r2SCAN run on InFe4Ta (F-43m), neutral antisite indium on the tantalum sublattice, 24-atom cell finished: electronic density of states near the Fermi level (within about 0.4 eV) = 0.600 states/eV per atom, spin polarization near the Fermi level = -11.63 %, total spin magnetic moment of the cell = 34 Bohr magnetons, largest atomic spin magnetic moment = 2.499 Bohr magnetons